First-principles data

Formula, Symmetry, Case, Theory, Remark, Result
"Ta/TaSi2(10-12) (adatom, Si-terminated surface, preadsorbed Cl at 3.9 nm⁻²)", -, A = 1.53 nm², rev-vdW-DF2, this method missed its lab check on clean surfaces; an adsorbed state may be short-lived, ΔE_f (reference: Ta(s)) 1.13 eV; ΔΔE_ads vs. clean surface (positive = weaker binding) 0.21 eV
Si_2O≡Si dangling bond near the Si(001)/Al2O3 interface, -, "0.6 Å into the Si from interface 2, the lower (001) face of Si against Al2O3, total charge 0, reaction: Si• + NH3 → Si-NH2 + H", r2SCAN+rVV10, "one path at one site in one model; the bonds that change differ from those named; the released atom ends up bonded, not free; not checked against measurements", energy of the transition state relative to the final state 1.01 eV
wurtzite aluminium nitride, #186, "zirconium dopant on an aluminum site adjacent to an oxygen dopant on a nitrogen site, most favourable atomic arrangement for each defect charge", r²SCAN, not checked against measurements, "algebraically smallest eigenvalue of P_ij, the elastic dipole tensor, in the +1 charge state with E_F at the valence-band edge (positive if the crystal expands) 10.0 eV; second-largest principal value of the elastic dipole tensor P_ij at q = +1 with the Fermi level at the valence band edge (positive sign for expansion) 10.5 eV; maximum eigenvalue of the elastic dipole tensor P_ij for q = +1 and E_F = E_VBM (positive = expansive) 12.3 eV"
non-crystalline Si3N4 with surface concentrations [NH2] = 4.3 nm⁻² and [NH] = 4.3 nm⁻², -, "etch step (*N)3Si(NH2) + HCl(g) → (*N)3SiCl + NH3(g) (HCl replacing NH2), at the silicon atom originally bound to nitrogen at 1.72, 1.75, 1.77 and 1.77 Å, with the 1.72 Å bond being cleaved, 1.16 nm² slab model", rev-vdW-DF2//r2SCAN+rVV10, "not checked against measurements; a proton is already shared or passed in the adsorbed state; one patch of a glass that a learned potential made; one site of one small amorphous model; the surface is metastable, as it has a lower form", reactant adsorption energy (negative if bound) -1.30 eV
gaseous SiH3(OEt), -, name: ethoxysilane, binary-encounter-Bethe (BEB) theory on G0W0 levels//ωB97X-D3(BJ), this method missed its lab check, peak electron-impact total ionization cross section (TICS) 11.6 Å²
transition state 1 in the aqueous-phase Si–O scission of the SiO2 model cluster SiF3-OSiH3 by H3PO4, -, "2 further explicit waters, etchant at 1 mol/L, associative path; at this point: Si-O forms", B3LYP-D4/C-PCM, -, interatomic distance r(Si-O) for the bond to the departing group 1.600 Å; imaginary-mode frequency ν_i (magnitude) 117 cm^-1; bond-forming Si–O distance 2.293 Å; attack angle relative to the bond to the leaving group 82 degrees
solid Cd2(C7H14NS2)4 (C7H14NS2 has SMILES CC(C)N(C(=S)[S-])C(C)C), -, "molecular crystal in the P21/c structure, primitive cell of 2 formula units", PBE0-D4//rev-vdW-DF2, "the same calculation in rev-vdW-DF2 missed its lab check on differences between like compounds; melting and decomposition are ignored; this method overstates metal-organics' vapor pressures, on average over tenfold", log10(p_vap/Pa) at 25 °C -9.7; log10(p_vap/Pa) at 225 °C 1.7; log10(p_vap/Pa) at 275 °C 3.3; log10(p_vap/Pa) at 325 °C 4.5; T_subl at p_sat = 1 Torr 510 K
reaction SiH3Cl* → SiH3* + Cl* on Si-terminated PtSi(011) (axes b < a < c) precovered with 15.8 Si per nm², -, A = 1.58 nm², RPBE//rev-vdW-DF2, the surface itself rearranges; the layer rearranges into a lower form than its reference; the search may have missed a lower arrangement of the layer, "reverse barrier height, E_b,rev, from products at infinite separation on the surface 1.70 eV"
a-Al2O3 on monolayer MoS2, -, O atom (bonded to 2 Al at 1.73 to 1.76 Å with an angle of 116°; 3.5 Å from the defect's centre; 1.7 Å into the amorphous Al2O3 from the interface) at an O dangling bond (backed by two Al) (charge +1; 0.1 Å into the amorphous Al2O3 from the interface) in a stack, r2SCAN ΔSCF on HSE06+D3(BJ) geometries, atoms' shifts narrowly missed their lab check; one small model of the interface; includes a wider rearrangement of the stack; atoms move off their sites; the defect has rebonded away from its first site, defect-induced shift in the O 1s binding energy of the same atom -0.12 eV
the reaction SiH2Cl2* → SiHCl2* + H* on Ni-terminated δ-Ni2Si(100) (axes b < a < c) precovered with 5.7 CO per nm², -, 1.05 nm² cell, RPBE//rev-vdW-DF2, "the layer rearranges into a higher form than its reference, and a lower one may exist", "reverse barrier height, E_b,rev, from products at infinite separation on the surface 0.04 eV; transition-state energy relative to the gas-phase reactant -0.04 eV; TS energy shift, covered minus clean surface, gas-referenced 0.89 eV"
amorphous HfO2 on monolayer MoS2, -, Hf atom (bonded to 5 O at 2.03 to 2.27 Å and 1 S at 2.48 Å; 2.0 Å from the defect's centre; 2.2 Å into the amorphous HfO2 from the interface) at an O vacancy (charge 0; 1.1 Å into the amorphous HfO2 from the interface) in a stack, HSE06 ΔSCF on HSE06+D3(BJ) geometries, atoms' shifts narrowly missed their lab check; one small model of the interface; includes a wider rearrangement of the stack; atoms move off their sites; the frozen core made Hf's shifts 21% too large in test molecules, Hf 4f chemical shift from the average binding energy in the bulk-like region of the amorphous HfO2 in the absence of the defect -0.13 eV
calcium difluoride, #225, "sodium dopant on a calcium site, M_tot = 2 μ_B at q = +1, M_tot = 1 μ_B at q = 0", HISS, -, ΔQ in the one-dimensional configuration coordinate diagram (+1/0) 4.44 amu^½ Å; maximum ionic displacement between the +1 and 0 charge states 0.56 Å
"•Si≡(Ge,O,Si) dangling bond near the interface of the HfO2/SiO2/Si0.5Ge0.5(001) stack with the Si0.5Ge0.5 strained to Si", -, "0.4 Å into the Si0.5Ge0.5 from interface 4, the lower (001) face of Si0.5Ge0.5 against SiO2, total charge 0, reaction: Si-H + H′2 → Si-H′ + HH′", HISS, one path at one site in one model; the products have a lower arrangement; the same calculation in HSE06 missed its lab check, E_FS relative to isolated neutral passivated site + H2(g) 0.49 eV
"indium gallium oxide (amorphous, 1 In per 2 Ga)", -, "Ga atom (bonded to 5 O; 3.40 Å from the defect) at an O vacancy (charge 0; the missing O was bonded to 2 In and 1 Ga; nearest metals Ga at 1.6 Å, In at 1.7 Å, In at 2.7 Å, In at 2.9 Å and Ga at 3.4 Å)", r²SCAN, not checked against measurements; a learned potential made the glass; with the core hole its sign may differ, initial-state Ga 1s binding energy relative to the average for gallium in the defect-free film 0.02 eV; initial-state Ga 1s core-level shift (CLS) from the same atom's binding energy in the pristine structure 0.39 eV
bare MgO(100) surface, -, "C atom (bonded to 2 H, C and Al; one of 3 alike) of intact adsorbed AlEt3, coverage 0.71 × 10¹⁴ cm⁻²", PBEsol ΔSCF on r2SCAN+rVV10 geometries, not checked against measurements, "ΔBE(C 1s) vs. C bonded to 2 H, C and Al in AlEt3(g) -1.67 eV"
the gas-phase reaction MgCp(OtBu) → MgCp + OtBu, -, -, a collision-limit estimate on r2SCAN-D4//PBE0-D3(BJ), not checked against measurements, "maximum possible log10 k∞ at 200 °C, k∞ in s⁻¹ -23.8; maximum possible log10 k∞ at 300 °C, k∞ in s⁻¹ -16.5; maximum possible log10 k∞ at 400 °C, k∞ in s⁻¹ -11.3"
c-boron nitride, -, "vanadium dopant on a boron site, M_tot = 2 μ_B at q = 0, M_tot = 3 μ_B at q = -1", HISS, such values missed their lab check, "spectral width of the emission at T = 0 K (h⁺ capture, initial q = -1) 0.56 eV"
α-cristobalite SiO2(101) with 2.4 OSiMe3 and 2.4 OH per nm², -, "C atom (in a molecule with no bond to the surface; bonded to 3 H and C) of intact adsorbed butanal, coverage 0.61 per nm²", PBEsol ΔSCF on r2SCAN+rVV10 geometries, "its lab check passed, but had no case like this; one of several forms of this termination; at best metastable, as a reacted form is lower", "C 1s BE (vs. E_vac of the adsorbate-free surface, one-point calibration to experiment) 290.11 eV"
Co(tmeda)Cl2 adsorbed on Si-terminated CoSi2(111), -, tmeda: tetramethylethylenediamine, RPBE//rev-vdW-DF2, "the same calculation in rev-vdW-DF2 missed its lab check; some starts fell apart, so it may be short-lived", "adsorption energy, with more negative values meaning stronger binding -0.30 eV"
"wet-etch step in which H2O2 cleaves the Sc-N bond of ScCl2(H2O)-NHSc(OH)2(H2O), a cluster representing ScN, in water without breaking its own O-O bond", -, "pathway other than the lowest located, new ligand first coordinates at the metal center, 3 additional waters treated explicitly, 1 molar etchant", ωB97M-V/SMD//B3LYP-D4, "this method missed its lab check; the metal has fewer neighbors than in many solids, so may react far more easily than its film; the metal may hold too few waters; ωB97M-V's barriers on metals are below measured ones; forms with a further bridge, which can be much lower, were left out", Gibbs free energy barrier at 25 °C (largest rise from the reactants or any preceding minimum) 62.0 kJ/mol
"TaN(100) (cubic, clean, distorted)", -, "C atom (in C12H30N4W; bonded to N and 3 C; one of 2 alike) of reacted W(NtBu)2(NMe2)2 (split into C10H24N3W (on N and Ta) and C2H6N (on Ta)), coverage 0.65 × 10¹⁴ cm⁻²", r2SCAN ΔSCF on r2SCAN+rVV10 geometries, "not checked against measurements; the thin slab distorts; the surface is metastable, as it has a lower form; the slab is probably too thin, so it may be 0.4 eV off; other products may be lower", "initial-state part of the C 1s shift (relative to C bonded to N and 3 C in gaseous W(NtBu)2(NMe2)2, after adding the adsorbate-free surface's work function) 0.67 eV"
hydroxylated (-111)-oriented monoclinic HfO2 surface with 2.3 × 10¹⁴ terminal and 2.3 × 10¹⁴ bridging OH per cm², -, "band of the antisymmetric Hf-O stretch of O bonded to three Hf and Mo (mixed with the Hf-O stretch of O bonded to Hf and Mo; Mo-O stretch of O bonded to three Hf and Mo; one mode per cell) at the reacting site after the step O-H* + MoO2Cl2 → O-MoO2Cl* + HCl, simulation cell of 1.3 nm²", r2SCAN+rVV10, "such values missed their lab check in r2SCAN+rVV10; the product may have lower forms; less sure, as it couples to atoms that were held", ω_harm 541 cm^-1; ν̃_harm with H replaced by ²H 541 cm^-1
"indium zinc oxide (amorphous, 2 In per 1 Zn)", -, "Zn atom (bonded to 4 O and 1 H; to 4 O without the defect; 1.74 Å from the defect) at an O vacancy holding one H (charge -1; as H on metal; the missing O was bonded to 2 In and 1 Zn; nearest metals In at 1.4 Å, In at 2.0 Å, Zn at 3.1 Å, Zn at 3.2 Å and In at 3.7 Å)", r²SCAN, "not checked against measurements; a learned potential made the glass; metals trap two of the electrons, and in HSE06 such forms are almost never as stable as charge +1; includes a lasting rearrangement of the glass; without the cell's charged background, about 0.2 eV higher per unit of positive charge; with the core hole its sign may differ", initial-state Zn 1s binding energy relative to the average for zinc in the defect-free film 0.37 eV; initial-state Zn 1s core-level shift (CLS) from the same atom's binding energy in the pristine structure 0.26 eV
a single S adatom on W(100), -, -, transition-state theory on PBEsol with r2SCAN+rVV10's prefactor, the same calculation in r2SCAN+rVV10 missed its lab check on barriers, hop frequency per pathway in the easiest direction at 25 °C 0.017 s⁻¹; hop frequency per pathway in the easiest direction at 100 °C 14 s⁻¹; hop frequency per pathway in the easiest direction at 250 °C 30000 s⁻¹; hop frequency per pathway in the easiest direction at 400 °C 2e+06 s⁻¹
bare β-Mo2N(001), -, "ordered monolayer of the carboxylic acid C19H38O2 (R-COOH → RCOO* + ½ H2, R = octadecyl), coverage 5.54 molecules nm⁻², 1 per surface cell", rev-vdW-DF2, "not checked against measurements; r2SCAN+rVV10's magnetism here may be an artefact; the uncoated surface has a lower, rebuilt form", "average reaction energy per adsorbate (uncoated surface and gas as reference, negative = favourable) -3.80 eV; area-normalised energy of reaction between the uncoated substrate and the vapour (negative when exothermic) -21.1 eV/nm²"
"SiCl4(ads) → SiCl3(ads) + Cl(ads) on Mo3Si(110) (Si termination, N precoverage 11.8 nm⁻²)", -, A = 1.35 nm², harmonic transition-state theory on RPBE//rev-vdW-DF2, the layer has a lower arrangement that the search missed; the surface itself rearranges; counts from the reactant's rearranged layer; may include a further rebuilding of the surface, "log₁₀ of the reaction probability per gas-surface collision at 300 °C, without blocking by the layer -12.6"
[Ce(C8H4O4)(H2O)8]+ (solvent: water), -, "tricapped trigonal prismatic, doublet, ligand bound by 1 carboxyl O; ligand, in any protonation state: phthalate", ωB97M-V/SMD//B3LYP-D4 with 12 explicit outer waters, -, net IAO charge on the outer-sphere waters 0.18 e
amorphous InGaZnO_x (In/Ga/Zn molar ratio 2/3/1), -, "In atom (bonded to 6 O at 2.17 to 2.28 Å), quenched sample no. 8, free of defects", r2SCAN with semicore states, "such values missed their lab check, which had only other elements; a learned potential made the glass; the sign means little, as η is near 1", ¹¹⁵In NMR quadrupolar coupling parameter C_Q 97 MHz
reaction Mo5Si3(s) + Mo(CO)6(g) → 3 SiO2(s) + 6 MoC(s), -, -, RPBE//rev-vdW-DF2, "this method missed its lab check, putting depositions too far uphill", "ΔE_rxn (electronic) -11.54 eV; thermodynamic driving force as ΔG of reaction at 200 °C, each gas at 1 bar -9.47 eV; thermodynamic driving force as ΔG of reaction at 300 °C, each gas at 1 bar -9.02 eV; thermodynamic driving force as ΔG of reaction at 400 °C, each gas at 1 bar -8.58 eV"
SiO2-capped Si0.75Ge0.25(001) pseudomorphically strained to silicon, -, "O atom (bonded to 2 Si at 1.65 to 1.66 Å with an angle of 147°; 2.5 Å from the defect's centre; 1.2 Å into the amorphous SiO2 from the interface) at a Si dangling bond (backed by two Si and one Ge, a model of the Pb1 centre) with added OH (charge 0; 0.2 Å into the amorphous SiO2 from the interface) in a stack", HSE06 ΔSCF, atoms' shifts narrowly missed their lab check; one small model of the interface; the alloy is an ordered stand-in, O 1s chemical shift from the average binding energy in the bulk-like region of the amorphous SiO2 in the absence of the defect -0.26 eV
amorphous In-Ga-Zn oxide (In:Ga:Zn = 3:2:1), -, "O atom (bonded to 2 In and 2 Ga at 1.84 to 2.39 Å), defect-free, quenched sample 5", r2SCAN with semicore states, such values missed their lab check; a learned potential made the glass, C_Q (e²qQ/h) of ¹⁷O 3.57 MHz
the reaction SiH3CH3* → CH3* + SiH3* on Si-terminated tetragonal MoSi2(112) precovered with 12.1 O per nm², -, 1.24 nm² cell, harmonic transition-state theory on r2SCAN+rVV10//rev-vdW-DF2, "the same calculation in rev-vdW-DF2 missed its lab check on clean surfaces' barriers; the surface itself rearranges; the layer rearranges into a higher form than its reference, and a lower one may exist; the layer has a lower arrangement that the search missed; may include a further rebuilding of the surface; only an estimate, as no saddle converged", "log10(k_rev/s⁻¹) at 300 °C, per site at unit coverages -5.5"